Task: estimate the r²SCAN result for HfH2Se in R3m, #160.
Answer: electron mass m* in the basal (ab) plane 0.39 mₑ and electron mass parallel to the c-axis 0.56 mₑ

Q: What does r²SCAN give for Cs4PoO5 in I4?
A: The electron mass m* in the basal (ab) plane is 0.94 mₑ and the electron mass parallel to the c-axis is 0.95 mₑ.

Task: estimate the r²SCAN+rVV10 result for CeCd3As3 in Cmcm, #63.
Answer: electron mass parallel to the a-axis 3.7 mₑ, electron effective mass along the b axis 6.8 mₑ and electron mass parallel to the c-axis 21 mₑ

Task: estimate the r²SCAN+rVV10 result for Li4Ce3Se8 in R-3m, #166.
Answer: electron mass m* in the basal (ab) plane 31 mₑ

Task: estimate the r²SCAN+rVV10 result for C30H15IN9 in P1.
Answer: electron effective mass at 4° from the a axis 3.1 mₑ and electron effective mass at 11° from the normal to the ac plane 16 mₑ

Task: estimate the r²SCAN result for Sr2LaTaO6 in C2/m, #12.
Answer: electron effective mass along the b axis 0.58 mₑ, electron effective mass at 3° from the c axis 0.70 mₑ and CB effective mass m_e* at 3° from the a* direction 3.7 mₑ

Q: What does r²SCAN+U give for MgV2O4 in P-1?
A: The electron mass 20° off the [011] direction is 2.4 mₑ, the electron effective mass at 21° from the a axis is 3.5 mₑ and the electron mass 14° off the [101] direction is 6.1 mₑ.

Q: What does r²SCAN+rVV10 give for BaAgScTe3 in P21/m, #11?
A: The electron effective mass along the b axis is 0.34 mₑ, the electron effective mass at 4° from the a axis is 0.41 mₑ and the m_e* (4° from c*) is 5.1 mₑ.

Task: estimate the r²SCAN result for Al2SnO4F2 in Pnma, #62.
Answer: electron mass parallel to the c-axis 0.40 mₑ, electron mass parallel to the a-axis 0.45 mₑ and electron effective mass along the b axis 0.50 mₑ

Q: What does r²SCAN give for KNO in C2/m, #12?
A: The electron effective mass along the b axis is 1.7 mₑ, the electron effective mass at 3° from the c axis is 3.2 mₑ and the CB effective mass m_e* at 3° from the a* direction is 25 mₑ.

Q: What does r²SCAN give for CeOF2 in P4/mmm, #123?
A: The electron mass m* in the basal (ab) plane is 9.9 mₑ.

Task: estimate the r²SCAN result for Rb2GaPu3O12 in C2/m, #12.
Answer: m_e* (27° from c*) 3.5 mₑ, electron effective mass along the b axis 7.2 mₑ and electron mass 5° off the [10−1] direction 8.0 mₑ

Q: What does r²SCAN give for Ca2YAgS4 in P2/m, #10?
A: The electron effective mass along the b axis is 0.33 mₑ, the effective mass of electrons in the [101] direction is 0.37 mₑ and the effective mass of electrons in the [10−1] direction is 12 mₑ.

Q: What does r²SCAN+rVV10 give for KAgThS3 in Cmcm, #63?
A: The electron mass parallel to the a-axis is 0.94 mₑ, the electron effective mass along the b axis is 1.1 mₑ and the electron mass parallel to the c-axis is 3.8 mₑ.

Q: What does r²SCAN give for KO2 in C2/c, #15?
A: The electron effective mass along the b axis is 9.3 mₑ.

Task: estimate the r²SCAN+U+rVV10 result for Rb3TiCl4F2 in I4/mmm, #139.
Answer: electron mass m* in the basal (ab) plane 19 mₑ and electron mass parallel to the c-axis 13 mₑ

Q: What does r²SCAN+U give for SrNiIrO6 in P312?
A: The electron mass m* in the basal (ab) plane is 27 mₑ and the electron mass parallel to the c-axis is 17 mₑ.

Task: estimate the r²SCAN+rVV10 result for ordered Cd0.2Zn0.8Te0.8S0.2 in Imm2, #44.
Answer: electron mass parallel to the c-axis 0.13 mₑ, electron effective mass along the b axis 0.13 mₑ and electron mass parallel to the a-axis 0.14 mₑ

Task: estimate the r²SCAN result for TmMo2SbO9 in C2/c, #15.
Answer: electron effective mass at 17° from the c axis 1.9 mₑ, electron effective mass along the b axis 3.1 mₑ and CB effective mass m_e* at 17° from the a* direction 3.7 mₑ

Q: What does r²SCAN give for In3Ga2F9 in R-3c, #167?
A: The electron mass m* in the basal (ab) plane is 0.46 mₑ and the electron mass parallel to the c-axis is 0.82 mₑ.

Task: estimate the r²SCAN result for TlBi4F13 in I-4, #82.
Answer: electron mass m* in the basal (ab) plane 5.3 mₑ and electron mass parallel to the c-axis 1.2 mₑ

Q: What does r²SCAN give for LiRhTiO4 in Imma?
A: The electron mass parallel to the a-axis is 1.3 mₑ, the electron effective mass along the b axis is 3.6 mₑ and the electron mass parallel to the c-axis is 9.7 mₑ.

Task: estimate the r²SCAN+U result for CuMnP2O7 in C2.
Answer: electron effective mass along the b axis 2.3 mₑ, electron mass 11° off the [101] direction 16 mₑ and electron mass 12° off the [10−1] direction 50 mₑ

Task: estimate the r²SCAN+rVV10 result for Ba2MgP2 in Ibam, #72.
Answer: electron mass parallel to the c-axis 0.21 mₑ, electron effective mass along the b axis 0.57 mₑ and electron mass parallel to the a-axis 0.75 mₑ

Q: What does r²SCAN give for Pm2(CN2)S2 in C2/m?
A: The electron effective mass at 10° from the a axis is 0.81 mₑ, the electron effective mass along the b axis is 1.3 mₑ and the m_e* (10° from c*) is 1.4 mₑ.

Task: estimate the r²SCAN+rVV10 result for C16H28Cl2N4NiO8 in P-1, #2.
Answer: electron mass 2° off the [011] direction 16 mₑ

Task: estimate the r²SCAN+rVV10 result for BeAl2Po4 in I-4.
Answer: electron mass m* in the basal (ab) plane 0.11 mₑ and electron mass parallel to the c-axis 0.34 mₑ

Q: What does r²SCAN give for NaSnO(AsO4) in C2/c, #15?
A: The m_e* (10° from c*) is 0.36 mₑ, the electron effective mass along the b axis is 0.39 mₑ and the electron effective mass at 10° from the a axis is 0.42 mₑ.

Q: What does r²SCAN give for LiEu3SiO4Cl3 in Pmna, #53?
A: The electron mass parallel to the a-axis is 0.47 mₑ, the electron mass parallel to the c-axis is 0.47 mₑ and the electron effective mass along the b axis is 0.55 mₑ.

Task: estimate the r²SCAN result for Ca5As2OS in Cmc21.
Answer: electron mass parallel to the a-axis 0.20 mₑ, electron mass parallel to the c-axis 0.47 mₑ and electron effective mass along the b axis 2.5 mₑ

Task: estimate the r²SCAN result for BaFeN3 in Cmcm, #63.
Answer: electron mass parallel to the a-axis 0.54 mₑ, electron mass parallel to the c-axis 2.0 mₑ and electron effective mass along the b axis 12 mₑ

Q: What does r²SCAN+U give for K2NiMo2O8 in Cmce?
A: The electron mass parallel to the c-axis is 4.4 mₑ and the electron mass parallel to the a-axis is 5.2 mₑ.